Calculated properties

SrPdPt2Ge2 (P-3m1, no. 164) was studied in r2SCAN, where its V/N equals 19.3 A^3/atom.

Sr4CaO5 (I4/m) was studied in r2SCAN, where its V/N equals 16.5 A^3/atom.

KBeMnSe3 (Cmcm, no. 63) was studied in r2SCAN, where its V/N equals 23.0 A^3/atom.

Within r2SCAN+U, Ra6NpO8 (Fm-3m) is found to have a V/N of 23.6 A^3/atom.